Calculated properties

Q: What does DFT (PBE) give for Ga$_{6}$CuRu (P$\bar{6}$m2, #187) (remark: doubtful: it includes the strain energy of another functional's geometry)?
A: The E$_{f}$ is 0.0 eV per atom.

Q: What does PET-OMAD-S+D3(BJ) (machine-learned potential) give for PbSi$_{5}$N$_{8}$ (Pm, #6)?
A: The E$_{f}$ is -0.8 eV per atom.

Task: estimate the MACE-MPA-0 (machine-learned potential) result for GaIn$_{2}$BiO$_{6}$ (R3, #146).
Answer: E$_{f}$ -1.7 eV per atom

Task: estimate the MACE-MPA-0 (machine-learned potential) result for RuPC (Pmm2, #25).
Answer: E$_{f}$ 0.4 eV per atom

Task: estimate the rev-vdW-DF2 result for V$_{3}$WSe$_{6}$Te$_{2}$ (P3m1, #156).
Answer: E$_{f}$ -0.6 eV per atom

Q: What does r2SCAN meta-GGA give for ordered In$_{0.5}$Ga$_{0.5}$N (P3m1, #156)?
A: The E$_{f}$ is -0.3 eV per atom.

Q: What does DFT (PBEsol) give for CuGaAl (F-43m)?
A: The E$_{f}$ is -0.2 eV per atom.

Task: estimate the r2SCAN meta-GGA result for K2CdF2Cl2 (P4/mmm) (remark: doubtful: it includes the strain energy of another functional's geometry).
Answer: E$_{f}$ -2.3 eV per atom

Task: estimate the SevenNet-0+D3(BJ) (machine-learned potential) result for AlInCu$_{2}$O$_{4}$ (P2/m, #10).
Answer: E$_{f}$ -1.6 eV per atom

Q: What does DFT-LDA give for PtIr2NiSi4 (Pm) (remark: doubtful: it includes the strain energy of another functional's geometry)?
A: The E$_{f}$ is -0.7 eV per atom.

Task: estimate the PBE+U result for Ni$_{2}$Ba$_{3}$O$_{5}$F$_{2}$ (I4/mmm, #139).
Answer: E$_{f}$ -2.5 eV per atom

Q: What does DFT (PBEsol) give for Nb$_{2}$LiKO$_{6}$ (R3, #146) (remark: doubtful: it includes the strain energy of another functional's geometry)?
A: The E$_{f}$ is -2.6 eV per atom.